Computed values

monoclinic HfO2(001) hydroxylated to 7.6 bridged OH groups/nm², surface Hf atom (bonded to 6 O, and to C of the adsorbate; 1.2 Å below the adsorbate-free surface's top heavy atom) beside intact adsorbed HfCp(NMe2)3, areal coverage of 0.95 per square nanometer by r2SCAN on r2SCAN+rVV10 geometries (remark: partly dissociated, with a bond stretched by over 18%; at best metastable, as a reacted form is lower) → Bader effective charge of hafnium in the ground state 2.60 e, Bader charge of Hf with the core hole (hole charge included) 2.71 e